Calculated properties

clean (001) surface of monoclinic HfO2, ordered monolayer of the carboxylic acid C8H8O2 (R-COOH → RCOO* + H*, R = benzyl, H* on a surface anion), 3.79 molecules per nm², 2 per cell; rev-vdW-DF2 (remark: this kind of calculation missed its lab check; such changes were mostly too negative; the surface may rebuild to a lower form; includes a rearrangement of the surface); change in work function on coating (the step in the vacuum level, with no band bending): -1.63 eV
Si(111) slab with Br surface coverage of 15.6 atoms per square nanometre, built from the bare (2×2) surface with adatoms and rest atoms, 1.53 nm² cell; RPBE//r²SCAN+rVV10 (remark: a rebuilt layer, which a real surface needn't reach; r2SCAN+rVV10 missed its lab check on level shifts); shift of the vacuum level from the unmodified surface (against the potential deep in the slab): 0.89 eV
interstitial Co inside the layer in free-standing monolayer InSe; rev-vdW-DF2 (remark: such values missed their lab check); transition level above valence band (+2/+1): -0.84 eV; transition level below conduction band (+2/+1): 2.30 eV; transition level relative to the vacuum level (+2/+1): -7.00 eV; transition level above valence band (+1/0): 0.40 eV; transition level below conduction band (+1/0): 1.07 eV; transition level relative to the vacuum level (+1/0): -5.76 eV
reaction Ir(cod)(Cp)* → Ir(cyclo[CCH2CH2CHCHCH2CH2CH])(Cp)* + H* on Ir(211) precovered with 7.7 CO per nm², 1.82 nm² cell, cod: 1,5-cyclooctadiene; r²SCAN+rVV10//rev-vdW-DF2 (remark: the same calculation in rev-vdW-DF2 missed its lab check on clean surfaces' barriers; any barrier to entering the layer is left out); energy of the transition state relative to the gas-phase reactant: -1.45 eV
β-Si3N4(0001) (NH2: 6.0 nm⁻², NH: 6.0 nm⁻²), band of the Si-N stretch of NH2 bonded to Hf and Si (4 modes per cell) at the reacting site after the step N-H* + HfCl4 → N-HfCl3* + HCl, 1.5 nm² cell; DFT-PBEsol (remark: not checked against measurements; the product may have lower forms; rough, from few k-points); infrared intensity (per cell, summed over both in-plane directions): 770 km/mol
SiO2(101) (α-cristobalite, 4.9 single silanols/nm²), band of the N-H stretch of NH bonded to C and Hf (one mode per cell) at the reacting site after the step O-HfCl3* + MeNH2 → O-HfCl2(NHMe)* + HCl (earlier: HfCl4 binds at O-H and loses Cl as HCl), 1.6 nm² cell; DFT-PBEsol (remark: another conformer than in r2SCAN+rVV10; the product may have lower forms); mean length of the stretching bonds: 1.029 Å
clean (100) facet of MgO, ordered monolayer of the alcohol C4H10O (R-OH → RO* + H*, R = butyl, H* on a surface anion), 3.25 molecules per nm², 2 per cell; r²SCAN+rVV10 on rev-vdW-DF2 geometries (remark: not checked against measurements; protons moved, so the layer isn't quite the equation's product); reaction energy per molecule (from the uncoated surface and the gas, negative if favourable): -1.15 eV
4H-CSi, Pt atom occupying a Si lattice site (PtSi), 4H polytype, charge +2, on the Si site with 4 C at 1.89 to 1.90 Å, atom: C with 3 Si at 1.91 to 1.92 Å and 1 Pt at 2.00 Å, 2.0 Å from the defect; HSE06 ΔSCF on r²SCAN geometries (remark: such values missed their lab check); core-level C 1s binding-energy shift (relative to the same site in the perfect crystal): 1.93 eV; core-level C 1s binding-energy shift (relative to the mean over C's sites in the perfect crystal): 1.95 eV
OH,H-passivated AlN(10-10) (1 OH per outermost Al, 1 H per outermost N), recoil ejection of Al(OH) from the surface, kick along the outward normal to the group Al(OH) as a whole, which has 3 Al-N bonds to the surface and whose Al lies 2.16 Å below the highest atom, 0.93 nm² cell at 0 K, one trajectory after a recoil of 15.55 eV; r²SCAN molecular dynamics; gain in potential energy (at 79.76 fs): 12.28 eV; gain in potential energy (at 104.53 fs): 11.02 eV
polar orthorhombic (Pca21) Hf0.5Zr0.5O2 with Er on 6.25% of the cation sites and compensating vacancies on 1.56% of the O sites, (001) film at -2% biaxial strain, one quasi-random Hf15Zr15Er2O63 cell, uniform polarization reversal with the polar and spacer layers swapping roles; r²SCAN+rVV10 (remark: this method missed its lab check; real films switch at far lower fields); intrinsic coercive field from the path's steepest slope (forward): 10.8 MV/cm; intrinsic coercive field from the path's steepest slope (backward): 8.7 MV/cm
the reaction (CH3)2NNH2* → CH3N(CH2)NH2* + H* on Mo(110) precovered with 2.9 (CH3)3CN per nm², 1.75 nm² cell; RPBE//rev-vdW-DF2 (remark: the reactant is unbound in this method, so this means little); activation barrier from the adsorbed reactant: 0.97 eV
clean (-111) surface of monoclinic ZrO2, ordered monolayer of the phosphonic acid C6H2F5O3P (R-PO(OH)2 → RPO3H* + H*, R = pentafluorophenyl, H* on a surface anion), 3.38 molecules per nm², 3 per cell; rev-vdW-DF2 (remark: protons moved, so the layer isn't quite the equation's product); mean number of bonds to the surface: 2 per molecule; mean bond length from the molecule's O to the surface's Zr: 2.21 Å
Pd2Si [P-62m], vacancy-mediated Li diffusion, on Pd's site, paired with a vacancy of Pd; RPBE on r²SCAN geometries (remark: not checked against measurements; the whole cell distorts, so it may depend on the cell's size; activation energies built on it missed their lab check); migration barrier (within the (001) plane): 1.05 eV; upper bound on the migration barrier (in all three dimensions): 1.27 eV; top of the highest hop in which the guest moves (above the lowest guest-vacancy pair): 0.53 eV
a C vacancy near the interface of SiO2 on 4H-SiC(11-20), 5.3 Å into the 4H-SiC from interface 1, at a site bonded to 4 Si; DFT-HSE06 (remark: one site in one model; this method missed its lab check); transition level above valence band of 4H-SiC (+2/+1): 1.53 eV; transition level below conduction band of 4H-SiC (+2/+1): 1.61 eV; transition level above valence band of amorphous SiO2 (+2/+1): 3.91 eV; transition level below conduction band of amorphous SiO2 (+2/+1): 3.56 eV; transition level above valence band of 4H-SiC (+1/0): 1.59 eV; transition level below conduction band of 4H-SiC (+1/0): 1.54 eV
(2×1) Ge(001) with Cl termination everywhere else, band of the Ge-Si stretch of SiH3 bonded to Ge (one mode per cell) at the reacting site after the step SiH4(g) → SiH3* + H* (at the two atoms of one dimer (bare Ge and bare Ge)), 2.6 nm² cell; rev-vdW-DF2 (remark: the product may have lower forms); harmonic wavenumber: 327 cm-1
WN [Pm-3m], Sn on N's site; optB86b-vdW on r²SCAN geometries (remark: not checked against measurements); solution energy (against bulk Sn and N2): 6.24 eV
cubic O3Sc2 [Ia-3], Si atom occupying an O lattice site (SiO), in the growth that favours it most, with chemical potentials relative to the elements of 0 eV for Si and -5.27 eV for O; r²SCAN with HSE06 band edges (remark: an unsure finite-size correction; not checked against measurements); formation energy with Fermi level at valence band top (charge +6): -14.91 eV; formation energy with Fermi level at valence band top (charge +5): -12.09 eV; formation energy with Fermi level at valence band top (charge +4): -9.90 eV; formation energy with Fermi level in mid gap: 1.49 eV
amorphous In-Zn oxide (In:Zn = 1:1), Zn atom (bonded to 4 O at 1.90 to 2.06 Å) (the highest in coupling of 3 such), defect-free, quenched sample 6; DFT-r2SCAN (remark: such values missed their lab check; a learned potential made the glass); quadrupole coupling C_Q of ⁶⁷Zn: 30.4 MHz; field-gradient asymmetry η: 0.55
cyclo[CCCHCHCH] adsorbed on Pt(111); r²SCAN+rVV10//rev-vdW-DF2 (remark: the same calculation in rev-vdW-DF2 missed its lab check); formation energy (against CH4(g) and H2(g)): 6.89 eV
gallium zinc oxide (amorphous, 2 Ga per 1 Zn), Ga atom (bonded to 4 O; 3.91 Å from the defect) at an O vacancy (charge 0; the missing O was bonded to 2 Ga and 1 Zn; nearest metals Ga at 1.7 Å, Zn at 1.7 Å, Ga at 2.4 Å, Ga at 3.2 Å and Ga at 3.5 Å); DFT-r2SCAN (remark: such values missed their lab check; a learned potential made the glass); quadrupole coupling C_Q of ⁷¹Ga: 24.1 MHz; field-gradient asymmetry η: 0.49
a-GeO2, reaction Ge-O + HCl → Ge-Cl + H-O of one molecule with one Ge-O bond, at one 1.75 Å bond picked for a low transition state, with the attacked Ge bonded to 4 O, and the leaving O to 2 Ge at an angle of 128° to the bond; r²SCAN+rVV10 (remark: not checked against measurements; a learned potential made the glass); energy of the molecule beside the bond before it reacts (relative to the free gas and the empty glass): -0.48 eV
normal spinel Al2MgO4, Ar at an interstitial site (Ar_{i}); r²SCAN with HSE06 band edges (remark: a lower state may be missing; the carriers may be the host's own; the host's gap may be too narrow; the carriers probably lie mostly on the host's atoms); transition level above valence band (+2/+1): 2.44 eV; transition level below conduction band (+2/+1): 4.74 eV
GaN(0001), with OH on three in four of the top Ga atoms and H2O on the rest, after adsorbing 3.8 HCl per nm², 1.05 nm² cell; r²SCAN+rVV10 (remark: a rebuilt layer, which a real surface needn't reach; the polar slab has an unscreened field; the starting surface has a lower form); highest occupied level of the slab's upper half (relative to vacuum): -6.91 eV; lowest unoccupied level of the slab's upper half (relative to vacuum): -3.30 eV
ordered Hf0.5Zr0.5O2 [Pc], N–Ga complex (NO–GaHf), polar orthorhombic phase, Hf and Zr in alternate (001) planes, charge -1, spin 1/2, on the O site with 2 Hf and 1 Zr at a mean 2.11 Å, about C1 symmetry; DFT-HSE06 (remark: this charge is never the stable one); net spin on all the Ga atoms: -0.01 electrons; net spin on all the Hf atoms: -0.01 electrons; net spin on all the N atoms: 0.88 electrons; net spin on all the O atoms: 0.14 electrons; net spin on all the Zr atoms: -0.01 electrons
amorphous InGaZnO4 slab bearing 6.9 OH per square nanometer of surface, band of the bend of NH bonded to C and Si (mixed with the antisymmetric deformation of CH3 bonded to C; the higher in wavenumber of 2 such; one mode per cell) at the reacting site before the step O-H* + O-SiH2(NHtBu)* → (O)2SiH2* + tBuNH2 (earlier: SiH2(NHtBu)2 binds at O-H and loses NHtBu as tBuNH2), 1.2 nm² cell; rev-vdW-DF2 (remark: such values missed their lab check in r2SCAN+rVV10; one small patch, and a learned potential made the glass); harmonic wavenumber: 1396 cm-1
product complex of the gas-phase abstraction MoO2(acac)2 + OH → MoO2(CH3C(O)CHC(CH2)O)(acac) + H2O, doublet; acac: acetylacetonate; PBE0-D3(BJ)//ωB97X-D3(BJ) (remark: not checked against measurements); enthalpy at 298 K relative to the separated reactants: -136.7 kJ/mol
one O2 molecule on free-standing monolayer h-BN with a four-atom hole (one N and its three neighbours) whose 6 rim atoms each carry one H; rev-vdW-DF2 on r²SCAN+rVV10 geometries (remark: r2SCAN+rVV10 missed its lab check on the few such cases measured); adsorption energy (in its physisorption well, negative if bound): -0.133 eV
Pb2ZrTiO6 [R3m], Ir on Pb's site, on the 3a site with 9 O neighbours at a mean 2.77 Å; DFT-HSE06 (remark: a lower state may be missing; spin-orbit coupling matters here, and is left out; less sure for a partly filled d or f shell; the host's gap is unsure); transition level above valence band (+4/+2): 0.59 eV; transition level below conduction band (+4/+2): 3.33 eV; transition level above valence band (0/-1): 1.87 eV; transition level below conduction band (0/-1): 2.05 eV
gas-phase reaction MoCp2 + SiH(OSiH3)3 → MoH(Si(OSiH3)3)Cp2, second reactant: a molecular model of a hydride; surface modeled: silica; PBE0-D3(BJ)//ωB97X-D3(BJ) (remark: not checked against measurements); reaction enthalpy at 298 K: -167.0 kJ/mol
graphene (free-standing) with a six-atom, single-ring vacancy, plus one F atom, where it lands; RPBE-D3(0) on r²SCAN+rVV10 geometries; net spin moment: 1 μB; size of the largest atomic moment that opposes the main one (in its PAW sphere): 0.52 μB; size of the largest atomic moment (in its PAW sphere): 0.54 μB
CW [P-6m2], WC-type structure, under a constant hydrostatic tension of 2 GPa, in shear on (0001) along [1-100], other stresses relaxed, stress and strain counted from the hydrostatic state; RPBE (remark: not checked against measurements); ideal shear strength (first peak of the true stress): 32.3 GPa; engineering shear strain at the peak stress: 15.3 %
gaseous Si(OH)(OMe)3, name: hydroxytrimethoxysilane; CCSD(T)//ωB97X-D3(BJ) (remark: not checked against measurements); vertical ionization energy: 10.78 eV; adiabatic ionization energy: 9.88 eV